* rhombohedral Tl3SbSe3 in R3m: optB86b-vdW formation energy per atom -0.23 eV atom⁻¹
* monoclinic Cs4Cu4Se5 in C2/m: r2SCAN formation energy per atom -0.76 eV atom⁻¹
* Gd3PdAl5 in P-62m: PBE formation energy per atom -0.63 eV atom⁻¹
* monoclinic HBO2 in P2_1: r2SCAN+rVV10 formation energy per atom -1.91 eV atom⁻¹; vs experiment: HBO2 (phase not stated): formation enthalpy = -789 kJ/mol (298 K)
* tetragonal BaHo2PdO5 in P4/mbm: PBE formation energy per atom -2.69 eV atom⁻¹
* tetragonal TlSb4F13 in I-4: r2SCAN+rVV10 formation energy per atom -2.48 eV atom⁻¹
* tetragonal PbPdF4 in I4/mcm: HSE06 formation energy per atom -1.93 eV atom⁻¹
* tetragonal ordered AlSb0.75As0.25 in I-42m: r2SCAN+rVV10 formation energy per atom -0.31 eV atom⁻¹
* monoclinic RbTiCl3 in C2/m: r2SCAN+U+rVV10 formation energy per atom -2.07 eV atom⁻¹; vs experiment: RbTiCl3 (phase not stated): formation enthalpy = -246.6 kcal/mol
* triclinic Pb2MnNbO6 in P1: r2SCAN+U+rVV10 formation energy per atom -2.11 eV atom⁻¹
* Na3AuP2 in C2/c, no spin: PBE formation energy per atom -0.36 eV atom⁻¹
* tetragonal Cs2CoF5 in I4mm: r2SCAN formation energy per atom -2.61 eV atom⁻¹
* triclinic CsCrO3F in P-1: r2SCAN formation energy per atom -2.21 eV atom⁻¹
* tetragonal AgMoF8 in P4_2/m: r2SCAN+U formation energy per atom -2.10 eV atom⁻¹
* orthorhombic Cs2ZrSe3 in Cmcm: r2SCAN+rVV10 formation energy per atom -1.64 eV atom⁻¹
* Tl2Bi2SnSe6 in P-31m: r2SCAN formation energy per atom -0.44 eV atom⁻¹
* tetragonal CuAlSiSe4 in I-4: HSE06 formation energy per atom -0.67 eV atom⁻¹
* orthorhombic LuBO3 in Cmc2_1: r2SCANh formation energy per atom -3.17 eV atom⁻¹
* NaCo3S4 in P-3m1: r2SCAN formation energy per atom -0.66 eV atom⁻¹
* RbPb2Ta3O10 in P4/mmm: r2SCAN+rVV10 formation energy per atom -2.65 eV atom⁻¹
* Ir3As2P4 in P21/c: r2SCAN formation energy per atom -0.74 eV atom⁻¹
* orthorhombic CsAc2CuSe4 in Cmcm: r2SCAN+rVV10 formation energy per atom -1.82 eV atom⁻¹
* tetragonal Rb2Cu2TiS4 in P4_2/mcm: r2SCAN+rVV10 formation energy per atom -1.25 eV atom⁻¹
* BaSrFe2O5 in Immm: r2SCAN formation energy per atom -2.26 eV atom⁻¹
* Ag2SeO4 in Fddd: r2SCAN+rVV10 formation energy per atom -0.57 eV atom⁻¹; vs experiment: formation enthalpy = -420.5 kJ/mol (298 K)
* trigonal NiAuBi2 in P-3m1: r2SCAN formation energy per atom -0.01 eV atom⁻¹
* cubic NaPtSb in P2_13: r2SCAN formation energy per atom -0.46 eV atom⁻¹
* Cu2Al3AsSe4 in P-4m2: r2SCAN formation energy per atom -0.72 eV atom⁻¹
* trigonal Mg3Si2O5(OH)4 in P31m: r2SCAN+D3 formation energy per atom -2.46 eV atom⁻¹; vs experiment: Mg3Si2O5(OH)4 (phase not stated): formation enthalpy = -1043.3 kcal/mol (298 K)
* cubic FeH3 in Pm-3m: r2SCAN formation energy per atom 0.39 eV atom⁻¹
* Li3Ni4CoO8 in C2/m: r2SCAN formation energy per atom -1.50 eV atom⁻¹
* tetragonal Gd3Pd4Au2In3 in I4/mmm: r2SCAN formation energy per atom -0.78 eV atom⁻¹